[PBEsol on HSE06 geometries] monoclinic zirconia (P21/c, #14), F_O-Sr_Zr pair, charge 0, spin 1/2, on the O site with 3 Zr at a mean 2.09 Å, about C1 symmetry, nucleus: Zr with 7 O at 2.04 to 2.31 Å, 3.94 Å from the atom with the most spin (remark: this charge is never the stable one; the isotropic part lacks core polarization): axial ⁹¹Zr hyperfine coupling b (A∥ = a + 2b) = -4.52 MHz
[PBEsol on HSE06 geometries] ordered Hf0.5Zr0.5O2 (Pc, #7), N_O-Sr_Hf pair, polar orthorhombic phase, Hf and Zr in alternate (001) planes, charge +2, spin 1/2, on the O site with 2 Hf and 1 Zr at a mean 2.11 Å, about C1 symmetry, nucleus: Zr with 7 O at 2.05 to 2.44 Å, 3.3 Å from the atom with the most spin (remark: the isotropic part lacks core polarization): axial ⁹¹Zr hyperfine coupling b (A∥ = a + 2b) = -2.33 MHz
[DD-PBE0 on HSE06 geometries] α-quartz SiO2 (P3221), Zr on Si's site next to Zr on Si's site, charge -1, spin 1/2, about C1 symmetry, nucleus: Zr with 4 O at 1.93 to 1.97 Å, part of the defect, 3.06 Å from the atom with the most spin (remark: hardly checked against measurements for such a metal; a lower, rearranged state exists; the orbital term is left out, and may be large; the isotropic part lacks core polarization): axial ⁹¹Zr hyperfine coupling b (A∥ = a + 2b) = -15.3 MHz
[HSE06] zirconium silicate (I41/amd, #141), Al_Si center, charge 0, spin 1/2, about Cs symmetry, nucleus: Zr with 8 O at 2.10 to 2.36 Å, 2.36 Å from the atom with the most spin (remark: a lower, rearranged state exists; the isotropic part lacks core polarization): axial ⁹¹Zr hyperfine coupling b (A∥ = a + 2b) = 0.34 MHz
[HSE06] 2H-aluminum nitride, Si_Al-Zr_Al pair, charge +1, spin 1/2, about C1 symmetry, nucleus: Zr with 5 N at 2.03 to 2.73 Å, part of the defect and with the most spin (remark: hardly checked against measurements for such a metal; the orbital term is left out, and may be large; the isotropic part lacks core polarization): axial ⁹¹Zr hyperfine coupling b (A∥ = a + 2b) = 18.0 MHz
[DD-PBE0 on HSE06 geometries] A-type lanthanum oxide, Al_La-Zr_La pair, charge 0, spin 1/2, about Cs symmetry, nucleus: Zr with 5 O at 2.05 to 2.34 Å and 1 Al at 3.12 Å, part of the defect and with the most spin (remark: hardly checked against measurements for such a metal; this charge is never the stable one; the orbital term is left out, and may be large; the isotropic part lacks core polarization): axial ⁹¹Zr hyperfine coupling b (A∥ = a + 2b) = -4.94 MHz
[r2SCAN on HSE06 geometries] monoclinic hafnium oxide, Y_Hf-Zr_Hf pair, charge 0, spin 1/2, about C1 symmetry, nucleus: Zr with 7 O at 1.99 to 2.26 Å, part of the defect, 3.72 Å from the atom with the most spin (remark: the isotropic part lacks core polarization; in a test radical the isotropic part was over 25% off the all-electron value): axial ⁹¹Zr hyperfine coupling b (A∥ = a + 2b) = -0.10 MHz
[PBEsol on HSE06 geometries] beta-gallium oxide, Fe_Ga-Zr_Ga pair, charge +1, spin 5/2, on the Ga site with 6 O at a mean 2.00 Å and the Ga site with 6 O at a mean 2.00 Å, about C1 symmetry, nucleus: Zr with 6 O at 2.01 to 2.17 Å, part of the defect, 3.13 Å from the atom with the most spin (remark: hardly checked against measurements for such a metal; the isotropic part lacks core polarization): axial ⁹¹Zr hyperfine coupling b (A∥ = a + 2b) = -0.28 MHz
[r2SCAN on HSE06 geometries] C (Fd-3m), Zr on C's site, charge -1, spin 1/2, about D2d symmetry, nucleus: Zr with 12 C at 1.93 to 2.60 Å, part of the defect and with the most spin (remark: hardly checked against measurements for such a metal; the orbital term is left out, and may be large; the isotropic part lacks core polarization; in a test radical the isotropic part was over 25% off the all-electron value): axial ⁹¹Zr hyperfine coupling b (A∥ = a + 2b) = 10.8 MHz